DFT results

Hg₂Cd₄SeTe₅ (No. 156) by HSE06 -> electron effective mass 0.06 m_e
ThOHCl (No. 166) by HSE06+D3(BJ) -> electron effective mass 2.34 m_e
GaAlB₂P₄ (No. 38) by r²SCAN (remark: doubtful) -> electron effective mass 0.37 m_e
RbScGeBr₃Cl₃ (No. 1) by LDA (remark: doubtful: it relaxed to a cell whose proportions differ from the given one's by over 8%) -> electron effective mass 5.85 m_e
Sr₃ZnO₄ (No. 121) by r²SCAN -> electron effective mass 0.41 m_e
KHg₂InSe₄ (No. 23) by HSE06 -> electron effective mass 0.27 m_e
half-Heusler TaIrSn by AM05 -> electron effective mass 0.28 m_e
Ga₆Se₅S (No. 156) by MGGAC -> electron effective mass 0.57 m_e
BeZn₃S₂Se₂ (No. 35) by GLLB-SC -> electron effective mass 0.21 m_e
CdZn₄Te₄S (No. 82) by GGA-PBEsol -> electron effective mass 0.09 m_e
BeCd2ZnS4 (R3m) by MGGAC -> electron effective mass 0.26 m_e
NaLaAuP (No. 216) by WC -> electron effective mass 0.15 m_e